Computed values

PBE+D3 gives lead replacing indium (Pb_{In}) in β-indium monoselenide (doped with 6.25% lead) (remark: doubtful: the moment doesn't fit the electron count, so bands are partly filled on this k-mesh) a net spin moment of the cell of 0.673 μB and a largest spin moment on one atom of 0.069 μB. SCAN predicts that a neutral Ga vacancy (site 2 of 2) in ScAlGa2N4 (R3m) (under +0.8% of biaxial strain in the (0001) plane, 32-atom cell) (remark: doubtful) has a net spin moment of the cell of 3 μB. PBEsol gives nitrogen replacing oxygen (N_{O}) (4-fold site) in fergusonite yttrium niobate (doped with 3.12% nitrogen) a net spin moment of the cell of 1 μB and a largest spin moment on one atom of 0.491 μB. BLYP gives bismuth replacing tin (Bi_{Sn}) in a sheet of tin diselenide (doped with 25% bismuth) (remark: doubtful) a net spin moment of the cell of 0.095 μB and a largest spin moment on one atom of 0.011 μB. PBE0 gives a neutral nitrogen-site vacancy (V_{N}) (next to 3 Ga and 1 Sc) in ordered Sc₀.₂₅Ga₀.₂₅Al₀.₅N (P3m1) (32 atoms/cell) (remark: doubtful) a net spin moment of the cell of 0.500 μB and a largest spin moment on one atom of 0.059 μB. r2SCAN predicts that arsenic replacing selenium (As_{Se}) in Cd₆S₅Se (P3m1) (site fraction 1/4) (remark: doubtful: the moment doesn't fit the electron count, so bands are partly filled on this k-mesh) has a net spin moment of the cell of 0.778 μB and a largest spin moment on one atom of 0.233 μB. PBE+D3(BJ) gives a neutral selenium-site vacancy (V_{Se}) (6-fold site) in rhombohedral antimony triselenide (35 atoms/cell) (remark: doubtful) a net spin moment of the cell of 0.219 μB and a largest spin moment on one atom of 0.007 μB. WC predicts that In substituting for Si in 2H-SiC (P63mc) (1 in 18) (remark: doubtful) has a net spin moment of the cell of 0.291 μB and a largest spin moment on one atom of 0.016 μB.